{"formula": "orthorhombic InAl3PAs3", "sg": "Pmm2", "case": "-3% [010] uniaxial strain", "xc": "optB88-vdW", "computed smallest direct gap [eV]": 1.054}